First-principles data

## orthorhombic Pd₂As₂Se₃ [Pmn2₁, No. 31]
r2SCAN results
formation energy from the elements: -0.3 eV per atom

## tetragonal Ca₂NiO₂Br₂ [I4/mmm, No. 139]
r2SCAN+rVV10 results
formation energy from the elements: -2.2 eV per atom

## Ge2SbAsTe5 [P3m1]
r2SCAN+D4 results
formation energy from the elements: 0.0 eV per atom

## KAu3S2 [R-3m]
r2SCAN+rVV10 results
formation energy from the elements: -0.4 eV per atom

## trigonal V₂WBr₁₂ [P3̄1m, No. 162]
r2SCAN+U+rVV10 results
formation energy from the elements: -0.7 eV per atom

## trigonal Be₂Os(CN)₆ [P3̄1m, No. 162]
r2SCAN results
formation energy from the elements: 0.1 eV per atom

## MoN [P-6m2], no spin
r2SCAN results
formation energy from the elements: -0.5 eV per atom
expt.: MoN (phase not stated): formation enthalpy = -70 kJ/mol

## tetragonal Na₂Mn₂OSe₂ [I4/mmm, No. 139]
r2SCAN+rVV10 results
formation energy from the elements: -1.4 eV per atom

## cubic BaSrYNbO₆ [F4̄3m, No. 216]
r2SCAN results
formation energy from the elements: -3.4 eV per atom

## tetragonal LuBi₂O₄I [P4/mmm, No. 123]
PBE results
formation energy from the elements: -1.9 eV per atom

## K4HgO3 [C2/m]
r2SCAN results
formation energy from the elements: -1.1 eV per atom

## orthorhombic Sr₃Al₂Sn₂ [Immm, No. 71]
PBE results
formation energy from the elements: -0.5 eV per atom

## triclinic Li₅V₃O₈ [P1, No. 1]
r2SCAN+U results
formation energy from the elements: -2.5 eV per atom

## triclinic Pd₃Se₂S₄ [P1̄, No. 2]
r2SCAN results
formation energy from the elements: -0.3 eV per atom

## Hg3TcO6 [P-1]
r2SCAN+rVV10 results
formation energy from the elements: -0.9 eV per atom

## N2O4 [P21/c]
r2SCAN+rVV10 results
formation energy from the elements: -0.2 eV per atom